DFT results

TiMn2 in P6_3/mmc, +2.4% biaxial strain in the (0001) plane; r²SCAN; total magnetic moment per atom 1.62 μ_B/atom
Fe2Co3Ag3 in P4mm, +1.5% uniaxial strain along [001], other dimensions held; PBE; total magnetic moment per atom 1.29 μ_B/atom
Fe2Co2PtNi in P4mm, +1.2% biaxial strain in the (001) plane; PBEsol; total magnetic moment per atom 1.67 μ_B/atom
Fe3Co2Ni in P4/mmm, +1.8% shear strain between [100] and [001]; r²SCAN; total magnetic moment per atom 2.23 μ_B/atom